Q: What does DFT-PBEsol give for YRu3Si2 (P6/mmm) (+2% biaxial strain in the (10-10) plane)?
A: The calculated band gap is 0.00 eV.

Q: What does r²SCAN-L give for LiYbSn (P-6m2) (on the lattice of LiYbPb) (remark: 4f levels left out)?
A: The calculated band gap is 0.00 eV.

Q: What does WC give for ZnIn2GeO6 (R3)?
A: The calculated band gap is 1.38 eV.

Q: What does DFT-HSE06 give for Pb3HfTiMnO9 (P3m1)?
A: The calculated band gap is 2.79 eV.

Q: What does DFT-PBEsol give for Zr5TaGe4 (P4/m) (+1% biaxial strain in the (001) plane)?
A: The calculated band gap is 0.00 eV.

Task: estimate the DFT-PBEsol result for CsCuAs (C2/m) (-1% biaxial strain in the (100) plane).
Answer: calculated band gap 0.00 eV

Q: What does MS-PBEl give for Mn2IrIn (F-43m) (on the lattice of Mn2CoIn)?
A: The calculated band gap is 0.00 eV.

Q: What does ωB97X give for IAtCl2 (P-1) (at 0.5 GPa)?
A: The calculated band gap is 5.41 eV.